Calculated properties

compound; symmetry; system; theory; remark; calculated band gap [eV]
ordered In₀.₅GaAl₀.₅O₃; Cm; -1.6% isotropic strain within the (001) plane; HSE06@PBE; -; 4.15
In₄NP₃; R3m; -; HSE03; -; 0.00
Li₇Cu₂N₃; R3̄m; -; DFT-r2SCAN; -; 0.36
Ba₃Sn₂; P4₃2₁2; uniaxial [001] strain of +1%, laterally clamped; DFT-r2SCAN; doubtful: the k-points may have missed a band edge, or a crossing of bands; 0.65